DFT results

Crystal; Space group; Method; Energy of mixing from BiVO4 and LaVO4 in the I41/amd structure [meV/atom]
LaBiV2O8; I-4m2; PET-MAD-S 1.6+D3(BJ) (machine-learned potential); 10.10